First-principles data

At the TASK level, an N-vacancy–2H complex near the interface of an Al2O3 overlayer on GaN(0001) (6.2 Å inside GaN from interface 2, Al2O3/GaN on the (000-1) N face) (remark: one site in one model; a metastable level in HSE06; the passivant doesn't stay bonded at the defect; the same calculation in HSE06 missed its lab check) shows a trap energy ET − EV for the +3/+2 transition, with respect to the GaN valence band of 1.31 eV.
According to HSE06, a near-interface V_Ga for SiO2 on polar-face GaN (depth 3.9 Å in GaN, interface 2 = N-polar (000-1) GaN meeting SiO2, 4 N nearest neighbours) (remark: one site in one model; a metastable level; the defect moves or rebonds away from this site; not converged with the cell's size; this method missed its lab check) has a trap energy ET − EV for the +2/+1 transition, with respect to the GaN valence band of 1.47 eV, a thermodynamic transition level (+2/+1), energy below the conduction band edge of GaN of 1.74 eV, a (+2/+1) charge transition level above the a-SiO2 VBM of 2.54 eV and a (+2/+1) charge transition level below the CBM of amorphous SiO2 of 4.93 eV.